Crystal  Space group  Case  Functional  Result
NaAlTe2  I4/mcm  -  the study of doping limits (r²SCAN+rVV10, against HSE06's band edges)  CBM energy minus n-type Fermi-level pinning energy 0.61 eV; p-type doping limit above the VBM -0.32 eV; min(n-type doping limit below CBM, p-type doping limit above VBM) -0.32 eV
monoclinic Gd$_2$W$_4$O$_{15}$  P2$_1$/c  Cu interstitial defect  r²SCAN  binding energy (BE) of one additional Cu atom -2.23 eV; excess volume of the cell with one added Cu atom over the pristine cell 2.0 Å3; Δμ$_{tot}$ of the cell upon incorporation of a single Cu atom 1 μ_B